First-principles data

At the DD-PBE0 level, Al2BP3 in #156 (-1.5% isotropic strain within the (0001) plane) shows a calculated band gap of 1.44 eV.
According to PET-OMAD-S (machine-learned potential), HgGePAs in I212121 has an energy of formation of 0.02 eV/atom.